First-principles data

Calculations on Mg3MnO5 (C2/m) with hybrid DFT (HSE06) yield a calculated E_g^dir of 4.07 eV, a theoretical density of 3.87 g/cm3 and a decomposition energy (negative if stable) of 40 meV/atom.
Calculations on B9In4N13 (P-6m2) with DFT (r2SCAN) yield a theoretical density of 4.05 g/cm3.
With r²SCAN+rVV10, we obtain for Sc2PbB3 (P-3m1) a theoretical density of 6.55 g/cm3, a decomposition energy (negative if stable) of 86 meV/atom, a cohesive energy of the solid of 5.77 eV/atom and a density of states at the Fermi energy of 0.41 per eV per atom.
With DFT (r2SCAN), we obtain for the (1 0 0) facet of Lu2MgO4 (Fd-3m) a surface formation energy of 1.2 J/m².
Calculations on I2O18Zn11 (P-3) with hybrid DFT (HSE06) yield a calculated E_g^dir of 2.39 eV and a calculated E_g^SOC of 2.31 eV.
With DFT (r2SCAN), we obtain for BNNa2 (Imm2) a formation enthalpy of -0.3 eV/atom.
Calculations on As3CoMn2 (P63/mmc) with DFT (r2SCAN) yield a volume of 16 Å3/atom.
Calculations on the (110) surface of Ti2CuAuSi2 (Immm) with DFT (r2SCAN) yield an E_vac − E_F of 4.6 eV.
Calculations on BaLa2Sc2Si2S (P4/nmm) with DFT (r2SCAN) yield a calculated band gap E_g of 0.0 eV.
Calculations on As8Ca3Fe8La (P4/mmm) with DFT (r2SCAN) yield a shear modulus of 26 GPa and a Young's modulus of elasticity of 69 GPa.
With r²SCAN+rVV10, we obtain for As2Mg4Te (Fd-3m) a formation enthalpy of -0.8 eV/atom.
With DFT (r2SCAN), we obtain for O5Sc2Ti (P21/c) a net spin moment of 0.0 μB/atom.
Calculations on CuKO2 (Cmcm) with DFT (r2SCAN) yield a bulk modulus of 41 GPa.
With DFT (r2SCAN), we obtain for the (0 0 1) facet of GeOsSm (I4/mmm) an E_vac − E_F of 2.8 eV.
Calculations on MgNiO3 (R-3) with r²SCAN+rVV10 yield a theoretical density of 4.73 g/cm3, a decomposition energy (negative if stable) of 11 meV/atom and a cohesive energy of the solid of 4.84 eV/atom.
With hybrid DFT (HSE06), we obtain for SnNb7S16 (Pmma) a calculated band gap E_g of 0.3 eV.